Formula; Space group; Theory; Result
trigonal ordered TiS₁.₂₅Te₀.₇₅; P3m1; optB88-vdW; density of states within about 0.4 eV of the Fermi level 0.570 states/eV per atom
cubic CdInMg; F4̄3m; DFT (PBEsol); "density of states within about 0.4 eV of the Fermi level 0.373 states/eV per atom; highest zone-centre vibration of the computed cell 192.8 cm⁻¹"
tetragonal ordered Ta₀.₅Nb₀.₅Rh₂Al₃; I4/mmm; optB86b-vdW; "density of states within about 0.4 eV of the Fermi level 0.377 states/eV per atom; energy of mixing from NbRh2Al3 and TaRh2Al3 in the P4/mmm structure 1.949 meV/atom"
Zr2V2SnGe; Imma; optPBE-vdW; "density of states within about 0.4 eV of the Fermi level 0.599 states/eV per atom; energy of mixing from ZrVSn and ZrVGe in the P4/nmm structure 28.64 meV/atom"